Calculated properties

[PBEsol] isolated silver adatom on the (0001) surface of titanium subjected to 3% tensile biaxial strain: distance to the nearest Ti atom (at the easiest hop's saddle) = 2.68 Å, height above the clean surface's outermost atom (at the easiest hop's saddle) = 2.03 Å, magnitude of its Hirshfeld spin moment (at the easiest hop's saddle) = 0.02 μB